{"compound": "Au (111) bonded to scheelite-type PbWO₄ (001)", "method": "r2SCAN+rVV10 with HSE06 band edges", "n-type Schottky barrier [eV]": 1.76}